Calculated properties

compound & space group & case & method & result \\
\hline
Ir₃Rh₂Y & P6/mmm & 193Ir Mössbauer parameters & r2SCAN & quadrupole splitting (Ir) -1.61 mm/s; field gradient Vzz (Ir) -10.0 ×10²¹ V/m²; field gradient's asymmetry (Ir) 0.49 \\
Zr6AuSb2 & P-62m & 197Au Mössbauer spectrum & r2SCAN & quadrupole splitting (Au) 1.17 mm/s; field gradient Vzz (Au) 11.0 ×10²¹ V/m²; field gradient's asymmetry (Au) 0.00 \\
YAuTe2 & Amm2 & 197Au Mössbauer spectrum & r2SCAN+rVV10 & quadrupole splitting (Au) 0.24 mm/s; field gradient Vzz (Au) 2.19 ×10²¹ V/m²; field gradient's asymmetry (Au) 0.39 \\
Sn₂Ir₂Sr₃ & Pbcm & 193Ir Mössbauer parameters & r2SCAN & quadrupole splitting (Ir) 4.64 mm/s; field gradient Vzz (Ir) 26.2 ×10²¹ V/m²; field gradient's asymmetry (Ir) 0.98 \\
Y4FeAu & C2/c & 197Au Mössbauer spectrum & r2SCAN & quadrupole splitting (Au) 0.75 mm/s; field gradient Vzz (Au) 6.24 ×10²¹ V/m²; field gradient's asymmetry (Au) 0.92 \\
InAuAg₂Ba & Imm2 & 197Au Mössbauer parameters & r2SCAN & quadrupole splitting (Au) -1.93 mm/s; field gradient Vzz (Au) -16.8 ×10²¹ V/m²; field gradient's asymmetry (Au) 0.72 \\
Al₃IrSc₄ & Pmmm & 193Ir Mössbauer parameters & r2SCAN & quadrupole splitting (Ir) -2.21 mm/s; field gradient Vzz (Ir) -12.9 ×10²¹ V/m²; field gradient's asymmetry (Ir) 0.84 \\
Ga₂IrCa₂ & C2/m & 193Ir Mössbauer parameters & r2SCAN & quadrupole splitting (Ir) 1.68 mm/s; field gradient Vzz (Ir) 10.5 ×10²¹ V/m²; field gradient's asymmetry (Ir) 0.49 \\
IrWNb₁₄ & Cmmm & 193Ir Mössbauer parameters & r2SCAN & quadrupole splitting (Ir) -0.71 mm/s; field gradient Vzz (Ir) -4.53 ×10²¹ V/m²; field gradient's asymmetry (Ir) 0.27 \\
Au₄MgCa & P6/mmm & 197Au Mössbauer parameters & r2SCAN & quadrupole splitting (Au) 2.18 mm/s; field gradient Vzz (Au) 20.6 ×10²¹ V/m²; field gradient's asymmetry (Au) 0.00 \\
Ir₃Rh & Pm3̄m & 193Ir Mössbauer parameters & r2SCAN & quadrupole splitting (Ir) -0.32 mm/s; field gradient Vzz (Ir) -2.05 ×10²¹ V/m²; field gradient's asymmetry (Ir) 0.00 \\
Al₄PdIrNi₂ & R3̄m & 193Ir Mössbauer parameters & r2SCAN & quadrupole splitting (Ir) -0.26 mm/s; field gradient Vzz (Ir) -1.69 ×10²¹ V/m²; field gradient's asymmetry (Ir) 0.00 \\
BiAu₂Sr₂ & P4/mbm & 197Au Mössbauer parameters & r2SCAN+rVV10 & quadrupole splitting (Au) 2.66 mm/s; field gradient Vzz (Au) 24.5 ×10²¹ V/m²; field gradient's asymmetry (Au) 0.36 \\
AuRu₂Zr₃ & P4/mmm & 197Au Mössbauer parameters & r2SCAN & quadrupole splitting (Au) 0.07 mm/s; field gradient Vzz (Au) 0.69 ×10²¹ V/m²; field gradient's asymmetry (Au) 0.00 \\
IrGaLaO₆ & P3̄1c & 193Ir Mössbauer parameters & r2SCAN & quadrupole splitting (Ir) 0.46 mm/s; field gradient Vzz (Ir) 2.89 ×10²¹ V/m²; field gradient's asymmetry (Ir) 0.38 \\
AuK₄I₃ & Cmmm & 197Au Mössbauer parameters & r2SCAN+rVV10 & quadrupole splitting (Au) -0.09 mm/s; field gradient Vzz (Au) -0.73 ×10²¹ V/m²; field gradient's asymmetry (Au) 0.95 \\
AlZnIrLa & R3m & 193Ir Mössbauer parameters & r2SCAN & quadrupole splitting (Ir) 5.26 mm/s; field gradient Vzz (Ir) 34.1 ×10²¹ V/m²; field gradient's asymmetry (Ir) 0.00 \\
Sc4Co3Au & P4/mmm & 197Au Mössbauer spectrum & r2SCAN & quadrupole splitting (Au) -2.50 mm/s; field gradient Vzz (Au) -23.6 ×10²¹ V/m²; field gradient's asymmetry (Au) 0.00 \\
Ir₂Mg₄Sr & P4₂/mnm & 193Ir Mössbauer parameters & r2SCAN & quadrupole splitting (Ir) 1.37 mm/s; field gradient Vzz (Ir) 7.73 ×10²¹ V/m²; field gradient's asymmetry (Ir) 0.99 \\
InAu₆Y₂ & P3̄m1 & 197Au Mössbauer parameters & r2SCAN & quadrupole splitting (Au) 0.81 mm/s; field gradient Vzz (Au) 6.71 ×10²¹ V/m²; field gradient's asymmetry (Au) 0.94 \\
LaScTiIr2 & I-4m2 & 193Ir Mössbauer spectrum & r2SCAN & quadrupole splitting (Ir) -4.65 mm/s; field gradient Vzz (Ir) -29.9 ×10²¹ V/m²; field gradient's asymmetry (Ir) 0.24 \\
IrNiLa₂ & P2₁/m & 193Ir Mössbauer parameters & r2SCAN & quadrupole splitting (Ir) 2.67 mm/s; field gradient Vzz (Ir) 15.9 ×10²¹ V/m²; field gradient's asymmetry (Ir) 0.74 \\
SnAuSb₂ & Cmmm & 197Au Mössbauer parameters & r2SCAN+rVV10 & quadrupole splitting (Au) 1.19 mm/s; field gradient Vzz (Au) 10.8 ×10²¹ V/m²; field gradient's asymmetry (Au) 0.51 \\
Ga₂Au₂Cu₅ & P1̄ & 197Au Mössbauer parameters & r2SCAN & quadrupole splitting (Au) 1.39 mm/s; field gradient Vzz (Au) 12.5 ×10²¹ V/m²; field gradient's asymmetry (Au) 0.57 \\